compound & space group & case & functional & remark & calculated band gap [eV] & measured \\
\hline
TaCo2Te3 & P21/m & - & rev-vdW-DF2 & - & 0.00 & - \\
Hf2ZrN2 & R3m & (11-20) surface, 8.0 Å film & HSE12s & - & 0.00 & - \\
MnRhAs & P6$_{3}$mc & (11-20) slab, 8.1-Å-thick slab & PBEsol+DMFT & - & 0.00 & - \\
Cu2ZnGa2Se5 & Cm & - & PBEsol & - & 0.00 & - \\
Ni$_{2}$GaS$_{3}$ & Cc & - & HISS & - & 0.00 & - \\
InAl$_{4}$PSb$_{4}$ & I-4 & (100) slab, 4.8-Å-thick slab & r2SCAN & - & 0.00 & - \\
In3AlSbAs3 & Amm2 & - & HSE06 & - & 0.43 & - \\
FeNb$_{2}$TeS$_{5}$ & Cm & - & HSE06 & - & 0.00 & - \\
Cs$_{2}$BaHg$_{2}$S$_{4}$ & C2/m & - & SCAN0 & - & 3.08 & - \\
MgScHfFe & P4mm & (110) slab, 10.8-Å-thick slab & WC & - & 0.00 & - \\
Ti5AlSb2 & I4/mcm & (101) surface, 6.9 Å film & HSE06 & - & 0.00 & - \\
AgCoCl$_{3}$ & Cmc2$_{1}$ & sheet, 2 monolayers & HSE06+D3 & not the ground state & 3.38 & - \\
LaYAsSb & R3m & (11-20) slab, 8.6-Å-thick slab & HSE12s & - & 0.20 & - \\
CsRbBr$_{2}$F$_{2}$ & I4mm & (100) slab, 8.3-Å-thick slab & HISS & - & 3.71 & - \\
PdGeSe$_{4}$ & P2/m & sheet, 2 monolayers & r2SCAN+D3(BJ) & - & 0.34 & - \\
PdIn$_{4}$ & P4/nbm & - & r2SCAN & - & 0.00 & - \\
La2PdAl6 & P-3m1 & (10-10) surface, 21.0 Å film & HISS & - & 0.00 & - \\
TiNb3C3 & R3m & (11-20) surface, 7.7 Å film & r2SCAN & - & 0.00 & - \\
Hf$_{2}$Ni$_{2}$GaBi & I-42d & - & HSE06 & doubtful & 0.50 & - \\
CsCl-type DyCd & - & (110) slab, 13.1-Å-thick slab & PBEsol & - & 0.00 & - \\
HfTiNbSn & P4mm & (110) slab, 9.9-Å-thick slab & r2SCAN+SOC & - & 0.00 & - \\
LaTaSi$_{3}$ & P6$_{3}$/mmc & (11-20) slab, 12.4-Å-thick slab & HSE06 & - & 0.00 & - \\
Mg$_{2}$Pd$_{3}$Zn & P4/mmm & (110) slab, 6.3-Å-thick slab & HSE06 & - & 0.00 & - \\
MoPtPdNi & P4mm & - & HISS+SOC & - & 0.00 & - \\
PdCu$_{2}$ & I4/mmm & (001) slab, 8.9-Å-thick slab & HSE06 & - & 0.00 & - \\
antimony telluride & P-3m1 & - & HSE12s & - & 0.55 & Sb2Te3 (tetradymite, R-3m): band gap 0.3 eV (298 K) \\
Ru$_{5}$Rh & Cm & - & SOGGA & - & 0.00 & - \\
Cs$_{2}$NaVO$_{4}$ & P2$_{1}$/m & - & r2SCAN+D3(BJ) & - & 4.37 & - \\
CuAgGa$_{2}$Se$_{4}$ & I-4 & - & GLLB-SC & - & 1.02 & - \\
strontium selenite & P2$_{1}$/m & - & HSE06 & - & 5.11 & - \\
Al2BP2As & P3m1 & - & HSE06 & - & 1.76 & - \\
In$_{2}$Te & Cmcm & (100) slab, 6.5-Å-thick slab & HSE12s & - & 0.00 & - \\